Computed values

1. wurtzite AlN (space group P63mc), Hf on Al's site next to Hf on Al's site, charge 0, spin 1, about Cs symmetry, nucleus: Al with 4 N at 1.88 to 1.89 Å, 3.27 Å from the atom with the most spin, mean of 2 alike: DD-PBE0 on HSE06 geometries (remark: the ground state is unsure) quadrupole coupling constant CQ(²⁷Al) 1.67 MHz, integrated spin magnetization in the atom's Voronoi volume 0.008 electrons
2. α-Al2O3 (space group R-3c), F on O's site next to Zn on Al's site, charge +1, spin 1/2, about C1 symmetry, nucleus: Al with 6 O at 1.85 to 1.95 Å, 1.95 Å from the atom with the most spin: HSE06 hybrid DFT quadrupole coupling constant CQ(²⁷Al) 4.73 MHz, EFG asymmetry parameter η 0.67, integrated spin magnetization in the atom's Voronoi volume -0.005 electrons, s-projected spin magnetization within the atom's PAW sphere -0.002 electrons, p-orbital spin population in the atom's PAW sphere -0.003 electrons, d-orbital spin population in the atom's PAW sphere -0.001 electrons